DFT results

formula  case  theory  remark  energy of a shear domain wall (Frenkel-Kontorova model) [eV/nm]  energy of a tensile domain wall (Frenkel-Kontorova model) [eV/nm]  width of a tensile domain wall (Frenkel-Kontorova model) [nm]
an antiparallel bilayer of Sb2Te3 sliding from AbCaB CbAcB to AbCaB AcBaC stacking  sites lettered from the bottom, anions in capitals  rev-vdW-DF2  not checked against measurements; sensitive to the choice of valence shells  0.929  1.525  5.04
parallel bilayer of WSi₂N₄ sliding from AbBcBbA BcCaCcB to AbBcBbA CaAbAaC stacking  P = 2 GPa along the layer normal, ABC notation starting at the bottom, uppercase for anion sites  LDA  not checked against measurements  1.990  3.345  9.91
a bilayer of WSSe (S-W-Se from the bottom) on WSSe (Se-W-S from the bottom) sliding from AbA BcB to AbA CaC stacking  under a vertical pressure of 2 GPa, sites lettered from the bottom, anions in capitals  LDA  not checked against measurements  1.455  2.283  4.52
a bilayer of MoSSe (Se-Mo-S from the bottom) on MoSSe (S-Mo-Se from the bottom) sliding from AbA BcB to AbA CaC stacking  at -4% biaxial strain, sites lettered from the bottom, anions in capitals  rev-vdW-DF2  not checked against measurements; sensitive to the choice of valence shells  0.943  1.498  7.60